Calculations on gaseous SbH2(OMe) (name: dihydrido(methoxo)antimony) with binary-encounter-Bethe (BEB) theory on Hartree-Fock orbitals with an ωB97M-V threshold (remark: not checked against measurements) yield a total electron impact ionisation cross-section at 70 eV of 9.25 Å², a total electron impact ionisation cross-section at 100 eV of 8.90 Å², a total electron impact ionisation cross-section at 200 eV of 6.95 Å², a total electron impact ionisation cross-section at 500 eV of 4.04 Å² and a total electron impact ionisation cross-section at 1000 eV of 2.43 Å².

Calculations on gaseous Ir(hfac)(CO)2 (name: dicarbonyl(hexafluoroacetylacetonato)iridium) with binary-encounter-Bethe (BEB) theory on Hartree-Fock orbitals with an ωB97M-V threshold (remark: not checked against measurements; Hartree-Fock's electronic state may differ from DFT's) yield a total electron impact ionisation cross-section at 70 eV of 23.3 Å², a total electron impact ionisation cross-section at 100 eV of 24.6 Å², a total electron impact ionisation cross-section at 200 eV of 22.0 Å², a total electron impact ionisation cross-section at 500 eV of 14.2 Å² and a total electron impact ionisation cross-section at 1000 eV of 8.99 Å².